First-principles data

O-site N dopant in a-InGaZnO4 (3 K/ps quench), at an O site originally bonded to In at 2.06 Å, In at 2.09 Å, In at 2.10 Å, Fermi level at the conduction band minimum, against ½N2 and ½O2 by DD-PBE0 (remark: a learned potential made the glass; not checked against measurements, and a related check on crystals missed; one site in one model) => formation energy in charge state +1 6.29 eV, formation energy in charge state -1 3.89 eV
a-Al2O3 with F coverage of 7.2 nm⁻², C atom (bonded to H, 2 C and N; one of 2 alike) of intact adsorbed SiH3(NiPr2), coverage 0.90 per nm² by r2SCAN+rVV10 (remark: one small patch, and a learned potential made the glass; the surface is metastable, as it has a lower form; a bond of the surface opens) => d(C–H) 1.09 Å, C–C bond length 1.53 Å, d(C–N) 1.55 Å, height z (z = 0 at the top heavy atom of the adsorbate-free surface) 1.2 Å
N2O* dissociation to N2* and O* on the Ru(0001) surface with 1.9 preadsorbed EtCp ligands per nm², 1.59 nm² cell by r2SCAN+rVV10//rev-vdW-DF2 (remark: not checked against measurements) => reaction energy for separately adsorbed reactants and products -2.59 eV
diamond cubic Si, Au_Si–N_Si pair, charge +1, spin 1/2, about C1 symmetry, nucleus: Si with 4 Si at 2.35 to 2.36 Å, 3.76 Å from the atom with the most spin by r2SCAN on HSE06 geometries => N↑ − N↓ in the atom's Voronoi cell 0.034 electrons
amorphous In-Ga-Zn-O (In:Ga:Zn = 2:2:1), In atom (bonded to 6 O; 3.75 Å from the defect) at interstitial H (charge -1; as H on metal; nearest metals In at 1.7 Å, Ga at 2.5 Å, Ga at 2.6 Å, Zn at 3.2 Å and Ga at 3.3 Å) by r2SCAN (remark: such values missed their lab check, which had only other elements; a learned potential made the glass; usually not the lowest form at this charge; includes a lasting rearrangement of the glass) => ¹¹⁵In nuclear quadrupole coupling constant (C_Q) 190 MHz, quadrupolar asymmetry 0.49
α-quartz SiO2, Re_Si defect, net spin 1 μB at charge +2 and 2 μB at charge +1 by DD-r2SCAN (remark: such values missed their lab check) => vertical emission energy for radiative electron capture at charge state +2 6.47 eV, vertical absorption energy for exciting an electron from the defect at charge +1 to the conduction band 9.23 eV, photon energy of vertical emission on hole capture at charge +1, if radiative 1.35 eV, vertical absorption energy for exciting a valence band electron to the defect at charge +2 4.11 eV
EtOH adsorbed on amorphous HfO2 with 6.7 F per nm², coverage 0.84 per nm², intact by r2SCAN+rVV10 (remark: one small patch, and a learned potential made the glass; the surface is metastable, as it has a lower form; a bond of the surface opens) => net charge of the adsorbed species by Bader partitioning 0.08 e, vacuum level shift upon adsorption -0.60 eV
gas-phase reaction SiOCl⁻ → SiO + Cl⁻ by ωB97M-V//ωB97X-D3(BJ) (remark: not checked against measurements) => dissociation energy (T = 0 K) 1.40 eV
bare Mo(110), trimethylindium adsorbed on a full inhibitor layer of butanethiol (bound by BuSH → C4H9S* + ½ H2; 5.9 per nm²), 1.54 nm² cell, gas at 10 Pa by transition-state theory on r2SCAN+rVV10 (remark: not checked against measurements; with estimated vibrations) => log₁₀ of the equilibrium fractional surface coverage of the undissociated molecule at 250 °C, reactions excluded -8.7
Cl atom elimination from CoFCl upon gas-phase electron capture to leave the CoF⁻ anion by PBE0-D3(BJ)//ωB97X-D3(BJ) (remark: not checked against measurements) => 0 K thermochemical limit for the reaction 2.89 eV
Sn-doped GaAs (F-43m, 6.25% of Ga sites substituted, 1.4×10²¹ cm⁻³), periodic array of neutral dopants, at the undoped r2SCAN lattice, no spin-orbit coupling by HSE06 on r2SCAN geometries (remark: this method missed its lab check) => calculated band gap change of the undoped host at the same electron concentration in a jellium background -0.014 eV
the aqueous cleavage of the Si-N bond of Si(NH2)3-NH2 (a cluster model of silicon nitride) by water (helped by F⁻), 3 further explicit waters, etchant at 1 mol/L, an alternative to the lowest path found, associative path by LC-ωPBE-D3(BJ)/SMD//B3LYP-D4 (remark: this method missed its lab check; ωB97M-V's Si-N barriers are far below those from measured etch rates) => Gibbs energy of activation at 25 °C taken as the largest increase from the reactants or any preceding minimum 98.4 kJ/mol
reaction Ge(OH)(g) + e⁻ → Ge(g) + OH⁺(g) + 2e⁻ by ωB97M-V//ωB97X-D3(BJ) (remark: not checked against measurements; an atom's spin-orbit lowering may be too small) => 0 K thermochemical limit for the reaction 17.18 eV
(3-aminopropyl)triethoxysilane adsorbed on amorphous Si3N4 with 4.3 NH2 and 4.3 NH per nm², coverage 0.43 per nm², intact by r2SCAN+rVV10 (remark: one small patch, and a learned potential made the glass; the surface is metastable, as it has a lower form; a bond of the surface opens) => net charge of the adsorbed species by Bader partitioning -0.01 e, vacuum level shift upon adsorption -0.20 eV